{"formula": "bare anatase TiO2(101)", "case": "Cl atom (bonded to Al, and to Ti of the surface) of intact adsorbed AlMe2Cl, coverage 0.86 per nm²", "xc": "r2SCAN on r2SCAN+rVV10 geometries", "Cl Bader charge (ground state) [e]": -0.77, "final-state Bader charge of Cl, including the core-hole charge [e]": -0.01, "gain in QTAIM electron population of the adsorbate due to the core hole (exaggerates the charge transfer)": 0.18}
{"formula": "F-terminated amorphous HfO2 (6.7 F nm⁻²)", "case": "Cl atom (bonded to 2 F, and to O of the surface) of intact adsorbed ClF3, coverage 0.84 per nm²", "xc": "r2SCAN on r2SCAN+rVV10 geometries", "remark": "one small patch, and a learned potential made the glass; the surface is metastable, as it has a lower form; partly dissociated, with a bond stretched by over 18%; at best metastable, as a reacted form is lower; less sure, as electrons probably drifted into a level that the hole pulls down", "final-state Bader charge of Cl, including the core-hole charge [e]": 1.18, "gain in QTAIM electron population of the adsorbate due to the core hole (exaggerates the charge transfer)": 0.52}